Calculated properties

PtNiGeSi (No. 99), (110)-oriented surface, 4.7 Å thick layer / PBE (remark: doubtful: it includes the strain energy of another functional's geometry) / E_surf: 0.62 J m-2
ordered AlP₀.₅As₀.₅ (No. 160), (11-20)-oriented surface, 17.7 Å thick layer / SevenNet-l3i5 (machine-learned potential) / E_surf: 0.75 J m-2
ScTlSe₂ (No. 166), (11-20)-oriented surface, 5.8 Å thick layer / PBE (remark: doubtful: it includes the strain energy of another functional's geometry) / E_surf: 0.58 J m-2
CrB-type CaSi (Cmcm), (001) surface, 5.8 Å film / PBEsol / E_surf: 1.03 J m-2
HfVN₂ (No. 59), (001)-oriented surface, 15.3 Å thick layer / PET-OMat-S (machine-learned potential) / E_surf: 1.75 J m-2
La₂CCl (No. 166), (11-20)-oriented surface, 5.7 Å thick layer / PBEsol / E_surf: 1.11 J m-2
CoAg (P63/mmc), (10-10) surface, 4.6 Å film / PET-OMat-S (machine-learned potential) (remark: doubtful) / E_surf: 0.87 J m-2
Zr2CN (P4/mmm), (110) surface, 4.7 Å film / PET-OMAD-S (machine-learned potential) / E_surf: 1.59 J m-2
HfMoAs4 (Cm), (010) surface, 5.0 Å film / RPBE (remark: doubtful: it includes the strain energy of another functional's geometry) / E_surf: 1.33 J m-2
Sc₂InN₃ (No. 12), (100)-oriented surface, 14.2 Å thick layer / PET-MAD-S 1.6 (machine-learned potential) / E_surf: 2.47 J m-2
ordered Hf₀.₂Zr₀.₈N (No. 87), (001)-oriented surface, 4.5 Å thick layer / PBEsol / E_surf: 1.69 J m-2
InGaTe₅ (No. 82), (100)-oriented surface, 4.0 Å thick layer / RPBE (remark: doubtful: it includes the strain energy of another functional's geometry) / E_surf: 0.07 J m-2
Ga₃Al₂NP₄ (No. 160), (11-20)-oriented surface, 3.7 Å thick layer / PBEsol / E_surf: 0.56 J m-2
breithauptite (NiSb), (10-10)-oriented surface, 6.8 Å thick layer / r2SCAN (remark: doubtful: it includes the strain energy of another functional's geometry) / E_surf: 0.96 J m-2
CoNiB (No. 46), (010)-oriented surface, 5.0 Å thick layer / PET-OMat-S (machine-learned potential) / E_surf: 2.81 J m-2
KNi2Se2 (I4/mmm), (100) surface, 7.7 Å film / PBEsol / E_surf: 0.43 J m-2
ordered Zr₀.₅Ti₀.₅Si (No. 31), (100)-oriented surface, 5.5 Å thick layer / LDA (remark: doubtful: it includes the strain energy of another functional's geometry) / E_surf: 2.18 J m-2
ordered Mg₀.₅Cd₀.₅S₀.₅Se₀.₅ (No. 160), (11-20)-oriented surface, 4.2 Å thick layer / WC (remark: doubtful: it includes the strain energy of another functional's geometry) / E_surf: 0.43 J m-2
CdZn4Se5 (I-4m2), (100) surface, 6.1 Å film / PBEsol / E_surf: 0.42 J m-2
rock-salt YS, (001)-oriented surface, 16.6 Å thick layer / PET-MAD-S 1.6 (machine-learned potential) / E_surf: 0.60 J m-2
hexagonal Y₂O₃ (No. 164), (0001)-oriented surface, 5.9 Å thick layer / r2SCAN (remark: doubtful: it includes the strain energy of another functional's geometry) / E_surf: 0.95 J m-2 [expt.: Y2O3 (cubic, Ia-3): mean surface energy 1.66 J/m² (surface enthalpy)]
PtNiGe (Pmmn), (100) surface, 7.0 Å film / vdW-DF-C09 (remark: doubtful: it includes the strain energy of another functional's geometry) / E_surf: 1.77 J m-2
FePtSi2 (P21), (001) surface, 9.4 Å film / SCAN (remark: doubtful: it includes the strain energy of another functional's geometry) / E_surf: 1.73 J m-2
LuScO3 (P3m1), (11-20) surface, 6.9 Å film / PBE (remark: doubtful: it includes the strain energy of another functional's geometry) / E_surf: 1.32 J m-2